DFT results

W<sub>2</sub>Ni<sub>6</sub>Ru in C2/m was studied in r²SCAN, where its interband ε2 (0.5 eV) equals 103, its interband ε2 (0.75 eV) equals 72, its interband ε2 (1 eV) equals 61, its interband ε2 (1.25 eV) equals 48, its interband ε2 (1.5 eV) equals 43 and its interband ε2 (2 eV) equals 39.
Within r²SCAN, Ba<sub>2</sub>Pt<sub>2</sub>Ga in C2/c is found to have an electrons per atom (filled shells, Ga 4p) of 2.6 and a band centre from the Fermi level (filled shells, Ga 4p) of -2.50 eV.
DB-TTF in Cc was studied in r²SCAN+rVV10, where its electron mass (along b) equals 2.0 m_e and its electron mass (along a) equals 12 m_e.
Within r²SCAN, La5Pd6 in Cmmm is found to have a mean Bader basin volume (La) of 23.2 Å³ and a mean Bader basin volume (Pd) of 26.4 Å³.
Within r²SCAN, NbRu<sub>6</sub>In<sub>5</sub> in Cmmm is found to have a mean Bader basin volume (Nb) of 12.9 Å³, a mean Bader basin volume (Ru) of 17.9 Å³ and a mean Bader basin volume (In) of 14.9 Å³.
Ce<sub>2</sub>CuS<sub>4</sub> in P2<sub>1</sub>/m was studied in r²SCAN, where its volume equals 21.3 Å³/atom.
CaAuZnAl<sub>2</sub> in I4mm was studied in r²SCAN, where its shear modulus equals 36.1 GPa, its Young's modulus equals 93.8 GPa, its Poisson ratio equals 0.30, its density equals 6.04 g/cm³, its hydrostatic bulk modulus equals 77.0 GPa and its universal anisotropy index equals 0.24.
Within r²SCAN+rVV10, Y<sub>3</sub>SbTe<sub>2</sub> in P-3m1 is found to have a states at the Fermi level of 0.48 per eV per atom.
Within r²SCAN, Mg<sub>2</sub>Pt<sub>4</sub>B in Cmmm is found to have a volume of 14.9 Å³/atom.
SrNi<sub>2</sub>F<sub>6</sub> in P-31m was studied in HSE, where its sizes of the largest moments within atomic spheres (Ni) equals 1.76 μB.
Within r²SCAN, FeRu<sub>2</sub>Ir<sub>3</sub> in P2<sub>1</sub>/m is found to have a resistivity times mean free path along worst axis of 14.2 ×10⁻¹⁶ Ω m².
Within r²SCAN+rVV10, Na<sub>2</sub>CeNp<sub>2</sub>S<sub>6</sub> in C2/m is found to have a mean electron effective mass of 1.60 m_e.
LiCuCrF<sub>6</sub> in C2/c was studied in r²SCAN+U, where its electron mass (at 14° from [10−1]) equals 2.6 m_e and its electron mass (at 19° from [101]) equals 7.9 m_e.
BaCrF<sub>5</sub> in P2<sub>1</sub>2<sub>1</sub>2<sub>1</sub> was studied in r²SCAN+U, where its gap slope with pressure equals 16.9 meV/GPa, its calculated gap slope with log volume equals -0.79 eV, its calculated least direct gap slope with log volume equals -0.75 eV, its log moment slope with log volume equals 0.02 and its hydrostatic bulk modulus equals 47.0 GPa.
Within r²SCAN, Cu<sub>3</sub>Ta<sub>8</sub>S<sub>24</sub> in Pm is found to have a states at Fermi level with spin-orbit coupling of 0.15 per eV per atom and a cohesive energy with spin-orbit coupling of 4.97 eV/atom.
LaScNi<sub>2</sub>Ge<sub>2</sub> in P-3m1 was studied in r²SCAN, where its mean Bader charge (La) equals 1.53 e, its mean Bader charge (Sc) equals 1.55 e, its mean Bader charge (Ni) equals -0.63 e and its mean Bader charge (Ge) equals -0.91 e.
Mg<sub>2</sub>Rh<sub>2</sub>In in Immm was studied in r²SCAN, where its bulk modulus equals 101 GPa.
Ti<sub>8</sub>Bi<sub>2</sub>Sb in C2/m was studied in r²SCAN, where its states at the Fermi level equals 0.44 per eV per atom.
Within r²SCAN, BaPdZnGe<sub>2</sub> in I-4m2 is found to have an elastic constant (C11) of 125 GPa, an elastic constant (C12) of 42.2 GPa, an elastic constant (C13) of 50.6 GPa, an elastic constant (C33) of 88.3 GPa, an elastic constant (C44) of 37.5 GPa and an elastic constant (C66) of 28.7 GPa.
La2Pd2Zn15 in R-3m was studied in r²SCAN, where its mean Bader charge (La) equals 1.44 e, its mean Bader charge (Pd) equals -0.63 e and its mean Bader charge (Zn) equals -0.11 e.
Within r²SCAN, Mg5TaPt6 in Cmmm is found to have a formation energy of -0.85 eV/atom.
La<sub>2</sub>InSbO<sub>7</sub> in Imma was studied in r²SCAN, where its hole mass (along a) equals 0.68 m_e, its hole mass (along b) equals 1.6 m_e and its hole mass (along c) equals 3.2 m_e.
Sm<sub>3</sub>ReO<sub>7</sub> in Amm2 was studied in r²SCAN, where its mean Bader basin volume (Sm) equals 15.3 Å³, its mean Bader basin volume (Re) equals 10.4 Å³ and its mean Bader basin volume (O) equals 13.5 Å³.
Within r²SCAN, potassium copper phosphate in Pbca is found to have a net magnetic moment of 0.00 μB/atom.
Y<sub>3</sub>Ag<sub>2</sub>In<sub>3</sub> in P-62m was studied in r²SCAN, where its absorption of a small sphere in water (400 to 700 nm) equals 20 μm²/μm³ and its absorption of a small sphere in water (700 to 1350 nm) equals 4.7 μm²/μm³.
Er2Ru2O7 in Fd-3m was studied in HSE (remark: 4f levels left out), where its calculated band gap equals 1.56 eV.
Within r²SCAN, AgHfGeO5 in C2/c is found to have a mean electron effective mass of 13.00 m_e.
Within r²SCAN, Co<sub>3</sub>FeS<sub>4</sub> in P-43m is found to have a permittivity at 633 nm (ε1) of 6.2 and a permittivity at 633 nm (ε2) of 12.
Cu3AuF8 in P-1 was studied in r²SCAN+U, where its nearest neighbours (Cu–F) equals 1.88 Å and its nearest neighbours (Au–F) equals 2.06 Å.
HgIn3F3 in P21/m was studied in r²SCAN+rVV10, where its mean Bader basin volume (Hg) equals 34.6 Å³, its mean Bader basin volume (In) equals 24.0 Å³ and its mean Bader basin volume (F) equals 12.9 Å³.
Within r²SCAN + spin-orbit coupling, sodium sulfhydrate in P2<sub>1</sub>/m is found to have a valence spin splitting of 0.00 meV, a valence spin splitting coefficient α of 0.00 eV Å, a conduction spin splitting of 0.00 meV and a conduction spin splitting coefficient α of 0.00 eV Å.
iron monoaluminide in Imma was studied in r²SCAN, where its net magnetic moment equals 0.00 μB/atom.